Q: What does HSE give for a Fe(Ga)-C(O) pair in monoclinic gallium oxide?
A: The charge-state transition level (3+/+) referenced to the VBM is 2.42 eV, the charge-state transition level (3+/+) under the CBM is 1.76 eV, the charge-state transition level (+/0) referenced to the VBM is 2.69 eV, the charge-state transition level (+/0) under the CBM is 1.50 eV, the charge-state transition level (0/-) referenced to the VBM is 3.42 eV and the charge-state transition level (0/-) under the CBM is 0.77 eV.

Q: What does r2SCAN+rVV10 with HSE06 band edges give for substitutional Co on the Dy site in DyKS2 [R-3m, #166] (remark: further charges may be stable)?
A: The photoluminescence linewidth at 300 K for recombination of a conduction-band electron with the defect in charge state +1 is 0.34 eV.

Task: estimate the HSE result for the (10-10) facet of LaNb₇O₁₉ (lanthanum niobium oxide) [#150] (terminated by 2 O over O and 3 O, from the bulk band edges).
Answer: ionization potential 7.37 eV

Task: estimate the HSE result for the point defect Si(As) in arsenic pentoxide [#19] (at (0.12, 0.03, 0.28), Wyckoff 4a) (remark: further charges may be stable).
Answer: charge-state transition level (0/-) referenced to the VBM 0.76 eV and charge-state transition level (0/-) under the CBM 3.01 eV

Task: estimate the PBE0 result for a Sr(La)-N(O) pair in hexagonal lanthanum oxide (remark: the host may rearrange around N_O–Sr_La(+4); N_O–Sr_La(+4) may not be converged; the host may rearrange around N_O(+5); N_O(+5) may not be converged).
Answer: binding energy ((N(O)–Sr(La))[4+] from N(O)[5+] + Sr(La)[-], > 0 is attractive) 1.27 eV

Task: estimate the r2SCAN+rVV10 result for the (100) facet of Ba-Ag-Au-Bi compound BaAgAuBi₂ [#11] (terminated by Au over Ba).
Answer: E_surf 0.71 J/m²

Q: What does r2SCAN with HSE06 band edges give for the point defect Dy(Mg) in magnesium cyanamide [#194] (remark: further charges may be stable)?
A: The luminescence band width at 300 K for capture of a hole by the defect with charge -1 is 0.90 eV.

Task: estimate the r2SCAN with HSE06 band edges result for the point defect Co(Li) in LiVO₂(TeO₃) [#19] (growth conditions giving the lowest defect formation energy) (remark: further charges may be stable).
Answer: defect formation energy with E_F halfway between the VBM and CBM -0.19 eV

Q: What does r²SCAN give for CaBiCr₂O₈ (calcium bismuth chromium oxide) [#119]?
A: The Cr-projected spin moment magnitude from a calculation with spin-orbit coupling is 0.42 μ_B and the total spin moment M_spin with spin–orbit coupling (SOC) is 0.97 μB per formula unit.

Task: estimate the r2SCAN+rVV10 with HSE06 band edges result for the point defect Hᵢ in In₂AlAs₃ (indium aluminum arsenide) [#119] (growth conditions giving the lowest defect formation energy).
Answer: defect formation energy with E_F halfway between the VBM and CBM 1.73 eV

Q: What does r2SCAN with HSE06 band edges give for the point defect Ni(Mg) in MgBe₂S₃ (magnesium beryllium sulfide) [#9]?
A: The charge-state transition level (+/0) referenced to the VBM is 0.58 eV, the charge-state transition level (+/0) under the CBM is 3.54 eV, the charge-state transition level (0/-) referenced to the VBM is 2.75 eV and the charge-state transition level (0/-) under the CBM is 1.37 eV.

Task: estimate the r2SCAN with HSE06 band edges result for the point defect N(S) in Ag₂CdSiSe₂S₂ [#5].
Answer: charge-state transition level (0/-) referenced to the VBM 0.67 eV and charge-state transition level (0/-) under the CBM 1.04 eV